DFT results

| formula | symmetry | case | method | remark | result | experimental value |
|---|---|---|---|---|---|---|
| LaCl2Br | R-3m | - | PET-MAD-S 1.6+D3(BJ) (machine-learned potential) | without LO-TO splitting | top zone-centre optical mode 268 cm-1 | - |
| Pb3HgSTe3 | R3m | - | rev-vdW-DF2 | - | average volume per atom 42 Å3/atom | - |
| CaNiGa6 intermetallic | P4/mmm | - | r2SCAN meta-GGA | - | electronic DOS in a window of about ±0.2 eV centered on the Fermi energy 0.264 states/eV per atom | - |
| Cs3PS3 | R3m | under uniaxial strain of +0.75% in the [1-100] direction | HSE06 hybrid DFT | - | average volume per atom 36 Å3/atom | - |
| Ti3Cu | I4/mmm | - | DFT (PBEsol) | - | ρλ perpendicular to the c-axis 8.014 10⁻¹⁶ Ω m²; ρλ product along [001] 11.91 10⁻¹⁶ Ω m² | - |
| Ba5Sb2OS | P4/mmm | - | TASK | - | hole effective mass (harmonic mean over directions) 0.374 m_e | - |
| SrZn2In intermetallic | F-43m | at the lattice parameters of SrMg2In | HISS | - | electronic DOS in a window of about ±0.2 eV centered on the Fermi energy 0.443 states/eV per atom | - |
| Ga2O3 (gallia) | Pnma | at the lattice parameters of Sc2O3 | WC | doubtful: the cells may differ in a second way, such as a distortion that only some of them made, so their differences needn't come from the stated change | calculated minimum direct band gap 0.966 eV | unstrained Ga2O3 (β, C2/m): smallest direct gap 4.9 eV (ARPES) |
| CaMgAg4 intermetallic | F-43m | - | DFT (PBEsol) | without LO-TO splitting | top zone-centre optical mode 234 cm-1 | - |
| ZrV2B2 | I4/mmm | - | r2SCAN meta-GGA | - | enthalpy of formation -0.7 eV/atom | - |
| Sr2CaInC | P4/mmm | - | WC | - | electronic DOS in a window of about ±0.2 eV centered on the Fermi energy 1.765 states/eV per atom | - |
| SnIn2GeN4 | I-42m | - | DFT-LDA | doubtful: it includes the strain energy of another functional's geometry | enthalpy of formation 0.0 eV/atom | - |
| MgCd2BeS4 | Pm | - | r2SCAN meta-GGA | - | crystallographic density Dx 3.694 g/cm^3; mean nearest-neighbour distance 2.309 Å; unit cell dimension a 6.476 Å; b-axis lattice constant 3.910 Å; c 6.859 Å; β (conventional cell) 90.03 deg | - |
| Nb2RuCo intermetallic | P4/mmm | - | r2SCAN meta-GGA | - | crystallographic density Dx 9.653 g/cm^3; mean nearest-neighbour distance 2.707 Å; unit cell dimension a 4.106 Å; c 3.528 Å; mean distance d_avg of the 12 nearest atoms from the Co site 2.772 Å | - |
| Zn3Hg2Se4Te | R3m | - | HSE06 hybrid DFT | - | calculated Eg 0.7 eV | - |
| NiPd3Co4 intermetallic | C222 | - | PBEsol+SOC | - | electronic DOS in a window of about ±0.2 eV centered on the Fermi energy 1.137 states/eV per atom; largest single-site spin moment (m_max) 1.892 Bohr magnetons; magnitude of the largest atomic orbital magnetic moment 0.100 Bohr magnetons | - |
| GaInCdSiO6 | R3 | - | SCAN | doubtful: it includes the strain energy of another functional's geometry | mixing enthalpy with respect to R3 CdIn2SiO6 and R3 CdGa2SiO6 -22.23 meV atom⁻¹ | - |
| lutetium rhodium fluoride LuRhF6 | R-3 | - | r2SCAN meta-GGA | doubtful: two programs disagree under PBEsol | crystallographic density Dx 5.706 g/cm^3; unit cell dimension a 5.235 Å; c 14.41 Å | - |
| W2OF8 | C2/m | +1.2% biaxial strain parallel to (001) | HSE06 hybrid DFT | - | calculated Eg 1.1 eV | - |
| ordered Ta0.25Nb0.75 | P2/m | at the lattice parameters of TaMo3 | DFT (PBEsol) | - | electron-phonon resistivity at 300 K 13 micro-ohm cm | - |
| ordered MgAs0.5P3.5 | P1 | - | DFT (PBEsol) | - | enthalpy of formation -0.3 eV/atom | - |
| barium scandium iron oxide Ba2ScFeO6 | Fm-3m | - | DFT (PBEsol) | not the ground state; doubtful: the gap is so narrow that the bands may be inverted | hole effective mass (harmonic mean over directions) 1.290 m_e | - |
| Zr4Ti4SiGe3 | I4mm | - | r2SCAN+SOC | - | calculated Eg 0.0 eV | - |
| SrPd2In intermetallic | P63/mmc | - | DFT (PBEsol) | - | bulk modulus 49 GPa | - |
| 4H-Ag | P63/mmc | -1.2% uniaxial strain along [11-20] | DFT (PBEsol) | without LO-TO splitting | top zone-centre optical mode 179 cm-1 | - |
| SrLaAgAl intermetallic | F-43m | - | r2SCAN-L | - | average volume per atom 29 Å3/atom | - |
| magnesium palladium copper silicide MgPdCuSi | F-43m | - | DFT (PBEsol) | without LO-TO splitting | top zone-centre optical mode 306 cm-1 | - |
| TaCoNi intermetallic | Imma | - | mBEEF | - | average volume per atom 12 Å3/atom | - |
| tin zirconium fluoride SnZrF6 | Fm-3m | - | HSE06+BSE | - | Eb^exc of the direct-exciton ground state 0.998 eV; E_opt (first bright exciton) 4.673 eV; refractive index at 589 nm including excitonic effects 1.685 | - |
| ZrSnS3Se | C2/m | - | HSE06 hybrid DFT | - | calculated Eg 0.7 eV | - |
| RuCuAl4 intermetallic | P4/mcc | - | HSE06 hybrid DFT | doubtful | lowest optical-branch frequency at the BZ center (negative for an imaginary mode) 36.59 cm-1 | - |
| calcium indium gallium nitride Ca2InGaN2 | P4mm | at 9 GPa | r2SCAN meta-GGA | - | average volume per atom 16 Å3/atom | - |